DFT results

Crystal  Symmetry  System  Functional  Mean density of states in a window of roughly ±0.2 eV centred on E_F [states/eV per atom]
LaAuAs  -  thin (11-20)-oriented layer, about 9 Å thick (on the ordered crystal's own axes), with Ni for the outermost Au  DFT-r2SCAN  0.451
tetragonal MgLaPd2Zn  #119  (100) face, 6.0 Å film  DFT-HSE06  0.299
hexagonal TiTaAlN  #187  (11-20) face, 7.5 Å film  DFT-r2SCAN  0.615
TiV2  -  thin (10-10)-oriented layer, about 13 Å thick, with Ta for the outermost V  DFT-r2SCAN  1.663